r²SCAN+rVV10 run on orthorhombic La2SnSe [No. 63] finished: shear modulus = 33.2 GPa, E = 85.2 GPa, negative ratio of transverse to axial strain = 0.28, density = 6.54 g/cm³, bulk modulus of elasticity = 65.3 GPa, A^U = 2.0
DFT-r2SCAN run on hexagonal Zr5Bi3S [No. 193] finished: shear modulus = 49.4 GPa, E = 129 GPa, negative ratio of transverse to axial strain = 0.31, density = 9.30 g/cm³, bulk modulus of elasticity = 109 GPa, A^U = 0.06
DFT-r2SCAN run on hexagonal Ti2RhAuAl2 [No. 187] finished: shear modulus = 55.3 GPa, E = 148 GPa, negative ratio of transverse to axial strain = 0.34, density = 7.99 g/cm³, bulk modulus of elasticity = 146 GPa, A^U = 0.70
DFT-r2SCAN run on orthorhombic Cd2BeO3 [No. 36] finished: shear modulus = 42.2 GPa, E = 115 GPa, negative ratio of transverse to axial strain = 0.36, density = 6.47 g/cm³, bulk modulus of elasticity = 138 GPa, A^U = 0.20
DFT-r2SCAN run on orthorhombic RhPd3Zn4 [No. 47] finished: shear modulus = 64.8 GPa, E = 172 GPa, negative ratio of transverse to axial strain = 0.33, density = 10.3 g/cm³, bulk modulus of elasticity = 170 GPa, A^U = 1.1
DFT-r2SCAN run on rhombohedral Rh3InPbS2 [No. 166] finished: shear modulus = 53.5 GPa, E = 137 GPa, negative ratio of transverse to axial strain = 0.28, density = 8.97 g/cm³, bulk modulus of elasticity = 104 GPa, A^U = 0.11
r²SCAN+rVV10 run on Au2Bi2Sb [R-3m] finished: shear modulus = 17.2 GPa, E = 48.2 GPa, negative ratio of transverse to axial strain = 0.40, density = 12.1 g/cm³, bulk modulus of elasticity = 81.0 GPa, A^U = 16
DFT-r2SCAN run on ErPt2Sn [P63/mmc] finished: shear modulus = 55.0 GPa, E = 147 GPa, negative ratio of transverse to axial strain = 0.33, density = 14.2 g/cm³, bulk modulus of elasticity = 145 GPa, A^U = 0.08
DFT-r2SCAN run on orthorhombic Ba4Pd3Zn [No. 25] finished: shear modulus = 11.3 GPa, E = 29.8 GPa, negative ratio of transverse to axial strain = 0.32, density = 6.04 g/cm³, bulk modulus of elasticity = 26.5 GPa, A^U = 0.37
r²SCAN+U run on monoclinic Ca2CrSbO6 [No. 14] finished: shear modulus = 99.4 GPa, E = 251 GPa, negative ratio of transverse to axial strain = 0.26, density = 5.06 g/cm³, bulk modulus of elasticity = 176 GPa, A^U = 0.06
DFT-r2SCAN run on Bi6SeO12 [R-3] finished: shear modulus = 17.6 GPa, E = 48.9 GPa, negative ratio of transverse to axial strain = 0.39, density = 8.81 g/cm³, bulk modulus of elasticity = 72.1 GPa, A^U = 13
DFT-r2SCAN run on triclinic Mg4ZnIn5 [No. 2] finished: shear modulus = 15.9 GPa, E = 42.9 GPa, negative ratio of transverse to axial strain = 0.35, density = 5.50 g/cm³, bulk modulus of elasticity = 48.4 GPa, A^U = 0.41
r²SCAN+U run on trigonal BaCoRuO6 [No. 149] finished: shear modulus = 39.9 GPa, E = 106 GPa, negative ratio of transverse to axial strain = 0.33, density = 5.23 g/cm³, bulk modulus of elasticity = 92.8 GPa, A^U = 1.5
r²SCAN+U run on monoclinic SrV2SbO8 [No. 12] finished: shear modulus = 32.6 GPa, E = 81.2 GPa, negative ratio of transverse to axial strain = 0.24, density = 4.06 g/cm³, bulk modulus of elasticity = 41.1 GPa, A^U = 1.8
r²SCAN+U run on monoclinic WO2 finished: shear modulus = 105 GPa, E = 275 GPa, negative ratio of transverse to axial strain = 0.31, density = 10.5 g/cm³, bulk modulus of elasticity = 231 GPa, A^U = 2.4 [experiment: density 10.82 g/cm³ (monoclinic, X-ray density)]
DFT-r2SCAN run on SrPt2Ga5 [Immm] finished: shear modulus = 41.5 GPa, E = 107 GPa, negative ratio of transverse to axial strain = 0.29, density = 9.06 g/cm³, bulk modulus of elasticity = 84.5 GPa, A^U = 0.17